First-principles data

Calculations on LiZn2InSe4 (I-42m) with G₀W₀@r²SCAN yield a calculated direct–fundamental quasiparticle gap difference (G₀W₀, electron–hole interaction neglected) of 0.00 eV.
With G₀W₀@r²SCAN, we obtain for Sr₂LuSbO₆ (R-3, rhombohedral) a calculated direct–fundamental quasiparticle gap difference (G₀W₀, electron–hole interaction neglected) of 0.24 eV.
Calculations on Mg3PN (Pm-3m) with G₀W₀@r²SCAN yield a calculated direct–fundamental quasiparticle gap difference (G₀W₀, electron–hole interaction neglected) of 0.00 eV.
With G₀W₀@r²SCAN, we obtain for Sr2ZrGeO6 (Fm-3m) a calculated direct–fundamental quasiparticle gap difference (G₀W₀, electron–hole interaction neglected) of 0.00 eV.
Calculations on BaS4O13 (C2/c) with G₀W₀@r²SCAN yield a calculated direct–fundamental quasiparticle gap difference (G₀W₀, electron–hole interaction neglected) of 0.00 eV.
With G₀W₀@r²SCAN, we obtain for KAl9O14 (P21/c) a calculated direct–fundamental quasiparticle gap difference (G₀W₀, electron–hole interaction neglected) of 0.02 eV.
With G₀W₀@r²SCAN, we obtain for NaZn₂InSe₄ (R-3m, rhombohedral) a calculated direct–fundamental quasiparticle gap difference (G₀W₀, electron–hole interaction neglected) of 0.15 eV.
Calculations on ordered Mg₀.₅Zn₀.₅S (Pmc2₁, orthorhombic) with G₀W₀@r²SCAN yield a calculated direct–fundamental quasiparticle gap difference (G₀W₀, electron–hole interaction neglected) of 0.00 eV.
With G₀W₀@r²SCAN, we obtain for Rb₂PtC₂ (P-3m1, trigonal) a calculated direct–fundamental quasiparticle gap difference (G₀W₀, electron–hole interaction neglected) of 0.00 eV.
Calculations on Sr₇NbSi₂N₉ (P2₁/m, monoclinic) with G₀W₀@r²SCAN yield a calculated direct–fundamental quasiparticle gap difference (G₀W₀, electron–hole interaction neglected) of 0.00 eV.
With G₀W₀@r²SCAN, we obtain for YInCl₄ (P2/c, monoclinic) a calculated direct–fundamental quasiparticle gap difference (G₀W₀, electron–hole interaction neglected) of 0.14 eV.
With G₀W₀@r²SCAN, we obtain for Ba2TaO3N (Cmcm) a calculated direct–fundamental quasiparticle gap difference (G₀W₀, electron–hole interaction neglected) of 0.00 eV.
With G₀W₀@r²SCAN, we obtain for LiF·2H₂O (I-42d, tetragonal) a calculated direct–fundamental quasiparticle gap difference (G₀W₀, electron–hole interaction neglected) of 0.26 eV.
With G₀W₀@r²SCAN, we obtain for YCl₃ (C2/m, monoclinic) a calculated direct–fundamental quasiparticle gap difference (G₀W₀, electron–hole interaction neglected) of 0.09 eV.
Calculations on CsNaSe (P4/nmm) with G₀W₀@r²SCAN yield a calculated direct–fundamental quasiparticle gap difference (G₀W₀, electron–hole interaction neglected) of 0.11 eV.
Calculations on Rb3Ca2Br7 (I4/mmm) with G₀W₀@r²SCAN yield a calculated direct–fundamental quasiparticle gap difference (G₀W₀, electron–hole interaction neglected) of 0.25 eV.
Calculations on BeSO4 (P3121) with G₀W₀@r²SCAN yield a calculated direct–fundamental quasiparticle gap difference (G₀W₀, electron–hole interaction neglected) of 0.18 eV.
With G₀W₀@r²SCAN, we obtain for CsRbS (P4/nmm, tetragonal) a calculated direct–fundamental quasiparticle gap difference (G₀W₀, electron–hole interaction neglected) of 0.00 eV.
With G₀W₀@r²SCAN, we obtain for antifluorite Rb₂Se a calculated direct–fundamental quasiparticle gap difference (G₀W₀, electron–hole interaction neglected) of 0.31 eV.
Calculations on NaAlS2 (I4/mcm) with G₀W₀@r²SCAN yield a calculated direct–fundamental quasiparticle gap difference (G₀W₀, electron–hole interaction neglected) of 0.27 eV.
Calculations on CaB₄O₇ (Pmn2₁, orthorhombic) with G₀W₀@r²SCAN yield a calculated direct–fundamental quasiparticle gap difference (G₀W₀, electron–hole interaction neglected) of 0.38 eV.
With G₀W₀@r²SCAN, we obtain for NaAlSeCl₂ (Ima2, orthorhombic) a calculated direct–fundamental quasiparticle gap difference (G₀W₀, electron–hole interaction neglected) of 0.02 eV.
With G₀W₀@r²SCAN, we obtain for Ca₂P₂S₆ (P2₁/c, monoclinic) a calculated direct–fundamental quasiparticle gap difference (G₀W₀, electron–hole interaction neglected) of 0.04 eV.